We ran r2SCAN+rVV10 on cubic LiCa<sub>3</sub>N in Pm-3m and found that its density is 1.91 g/cm³, its cohesive energy is 3.10 eV/atom and its states at Fermi level is 0.694 per eV per atom.
When orthorhombic Ho<sub>2</sub>ThAsSe<sub>2</sub> in Immm is calculated with r²SCAN, the shear modulus is 42 GPa and the Young's modulus is 108 GPa.